{"compound": "amorphous In-Ga-Zn-O (In:Ga:Zn = 1:4:1)", "system": "O atom (neighbours Zn at 1.89 Å (which has 4 O), In at 2.01 Å (5 O), In at 2.12 Å (6 O)), defect-free, quenched sample 5, 1 eV broadening, energy scale calibrated to ZnO's measured peak", "method": "r2SCAN with a full core hole", "remark": "not checked against measurements; a learned potential made the glass", "σ_peak (O K-edge absorption, 1st of 4 peaks) [Mb]": 0.91, "O K-edge absorption cross section at the 2nd of 4 peaks [Mb]": 0.85, "photoabsorption cross-section σ at the 3rd of 4 O K-edge peaks [Mb]": 0.53, "O K-edge absorption cross section at the 4th of 4 peaks [Mb]": 0.43}
{"compound": "amorphous In2O3", "system": "O atom (neighbours In at 2.10 Å (which has 5 O), In at 2.26 Å (6 O), In at 2.27 Å (6 O), In at 2.35 Å (6 O)), defect-free, quenched sample 7, 1 eV broadening, energy scale calibrated to ZnO's measured peak", "method": "r2SCAN with half a core hole", "remark": "not checked against measurements; a learned potential made the glass", "σ_peak (O K-edge absorption, 1st of 4 peaks) [Mb]": 1.28, "O K-edge absorption cross section at the 2nd of 4 peaks [Mb]": 0.72, "photoabsorption cross-section σ at the 3rd of 4 O K-edge peaks [Mb]": 1.00, "O K-edge absorption cross section at the 4th of 4 peaks [Mb]": 0.41}
{"compound": "amorphous In-Ga-Zn-O (In:Ga:Zn = 1:3:2)", "system": "O atom (neighbours Ga at 1.84 Å (which has 4 O), Ga at 1.86 Å (5 O), In at 2.22 Å (6 O)), defect-free, quenched sample 8, 1 eV broadening, energy scale calibrated to ZnO's measured peak", "method": "LAK with a full core hole on r2SCAN geometries", "remark": "not checked against measurements; a learned potential made the glass", "σ_peak (O K-edge absorption, 1st of 2 peaks) [Mb]": 1.17, "O K-edge absorption cross section at the 2nd of 2 peaks [Mb]": 0.78}
{"compound": "a-In-Zn-O (cation ratio In:Zn = 1:2)", "system": "O atom (neighbours Zn at 1.94 Å (which has 4 O), In at 2.06 Å (5 O), In at 2.10 Å (6 O)), defect-free, quenched sample 2, 1 eV broadening, energy scale calibrated to ZnO's measured peak", "method": "LAK with a full core hole on r2SCAN geometries", "remark": "not checked against measurements; a learned potential made the glass", "σ_peak (O K-edge absorption, 1st of 2 peaks) [Mb]": 0.83, "O K-edge absorption cross section at the 2nd of 2 peaks [Mb]": 0.83}
{"compound": "amorphous In-Ga-Zn oxide (In:Ga:Zn = 4:1:1)", "system": "O atom (neighbours Ga at 1.85 Å (which has 4 O), Zn at 1.92 Å (5 O), In at 2.17 Å (6 O)), defect-free, quenched sample 6, 1 eV broadening, energy scale calibrated to ZnO's measured peak", "method": "r2SCAN with half a core hole", "remark": "not checked against measurements; a learned potential made the glass", "σ_peak (O K-edge absorption, 1st of 3 peaks) [Mb]": 1.17, "O K-edge absorption cross section at the 2nd of 3 peaks [Mb]": 1.00, "photoabsorption cross-section σ at the 3rd of 3 O K-edge peaks [Mb]": 0.44}
{"compound": "amorphous In-Ga-Zn-O (In:Ga:Zn = 3:1:1)", "system": "O atom (neighbours Zn at 1.98 Å (which has 5 O), Zn at 2.08 Å (6 O), In at 2.14 Å (5 O), In at 2.18 Å (5 O)), defect-free, quenched sample 8, 1 eV broadening, energy scale calibrated to ZnO's measured peak", "method": "r2SCAN with a full core hole", "remark": "not checked against measurements; a learned potential made the glass", "σ_peak (O K-edge absorption, 1st of 4 peaks) [Mb]": 0.81, "O K-edge absorption cross section at the 2nd of 4 peaks [Mb]": 0.88, "photoabsorption cross-section σ at the 3rd of 4 O K-edge peaks [Mb]": 0.57, "O K-edge absorption cross section at the 4th of 4 peaks [Mb]": 0.34}
{"compound": "a-Ga-Zn-O (cation ratio Ga:Zn = 1:1)", "system": "O atom (neighbours Ga at 1.83 Å (which has 4 O), Zn at 1.93 Å (4 O), Zn at 1.97 Å (5 O)), defect-free, quenched sample 1, 1 eV broadening, energy scale calibrated to ZnO's measured peak", "method": "r2SCAN with a full core hole", "remark": "not checked against measurements; a learned potential made the glass", "σ_peak (O K-edge absorption, 1st of 2 peaks) [Mb]": 1.29, "O K-edge absorption cross section at the 2nd of 2 peaks [Mb]": 0.88}
{"compound": "a-In-Ga-O (cation ratio In:Ga = 1:2)", "system": "O atom (neighbours Ga at 1.91 Å (which has 5 O), In at 2.14 Å (5 O), In at 2.16 Å (5 O)), defect-free, quenched sample 5, 1 eV broadening, energy scale calibrated to ZnO's measured peak", "method": "r2SCAN with half a core hole", "remark": "not checked against measurements; a learned potential made the glass", "σ_peak (O K-edge absorption, 1st of 3 peaks) [Mb]": 0.97, "O K-edge absorption cross section at the 2nd of 3 peaks [Mb]": 1.04, "photoabsorption cross-section σ at the 3rd of 3 O K-edge peaks [Mb]": 0.72}